DFT results

| crystal | system | method | remark | ΔE_B(As 3d5/2) relative to the substrate line [eV] |
|---|---|---|---|---|
| bare GaAs (110) substrate | surface As atom (bonded to Ga, and to N of the adsorbate; 0.1 Å above the adsorbate-free surface's top heavy atom) beside reacted NF3 (split into FN (on As and Ga) and 2 × F (on Ga)), at a coverage of 0.74/nm² | PBEsol ΔSCF on r2SCAN+rVV10 geometries | its lab check passed, but had no case like this; other products may be lower; less sure, as electrons probably drifted into a level that the hole pulls down | 0.68 |